PBEsol on HSE06 geometries run on diamond cubic silicon, S_Si-S_Si complex, charge +1, spin 1/2, about D3d symmetry, nucleus: S with 3 Si at 2.29 to 2.30 Å, part of the defect, 2.29 Å from the atom with the most spin, mean of 2 alike (remark: probably depends on the cell's size; sensitive to the k-mesh) finished: ³³S nuclear quadrupole coupling constant = 26.5 MHz, net unpaired spin inside the atomic Voronoi polyhedron = 0.022 electrons
r2SCAN on HSE06 geometries run on diamond-cubic germanium, S_Ge-C_Ge complex, at the measured lattice, charge +1, spin 1/2, about C3v symmetry, nucleus: S with 3 Ge at 2.40 Å, part of the defect, 3.29 Å from the atom with the most spin finished: ³³S nuclear quadrupole coupling constant = 24.1 MHz, net unpaired spin inside the atomic Voronoi polyhedron = 0.020 electrons
HSE06 run on 4H-silicon carbide (space group #186), S_C-Ga_Si complex, 4H polytype, charge 0, spin 1/2, on the hexagonal site of C and the hexagonal site of Si, about C1 symmetry, nucleus: S with 3 Si at 2.16 to 2.19 Å and 1 Ga at 2.28 Å, part of the defect, 2.19 Å from the atom with the most spin (remark: may not be the lowest state of this charge; the cell is far too small for this state; sensitive to the k-mesh) finished: ³³S nuclear quadrupole coupling constant = 6.48 MHz, asymmetry of the EFG tensor = 0.35, net unpaired spin inside the atomic Voronoi polyhedron = 0.025 electrons, atomic s spin population ρ_s (PAW sphere) = 0.011 electrons, l = 1 component of the spin population in the atom's PAW sphere = 0.004 electrons, d-projected spin magnetization within the atom's PAW sphere = 0.003 electrons
HSE06 run on wurtzite zinc(II) oxide (space group #186), S_O-N_O complex, charge +2, spin 1/2, about C1 symmetry, nucleus: S with 1 N at 1.67 Å and 3 Zn at 2.33 to 2.38 Å, part of the defect, 1.67 Å from the atom with the most spin finished: ³³S nuclear quadrupole coupling constant = 31.2 MHz, asymmetry of the EFG tensor = 0.85, net unpaired spin inside the atomic Voronoi polyhedron = 0.339 electrons, atomic s spin population ρ_s (PAW sphere) = 0.006 electrons, l = 1 component of the spin population in the atom's PAW sphere = 0.203 electrons, d-projected spin magnetization within the atom's PAW sphere = 0.008 electrons